Calculated properties

When WInLaO6 [P312] is calculated with evGW@r2SCAN, the calculated smallest direct gap is 5.086 eV. We ran rVV10 on C3H6NSb [C2/c] (at 3 GPa) and found that its lowest optical phonon at the zone centre (negative if imaginary) is 36.86 cm⁻¹.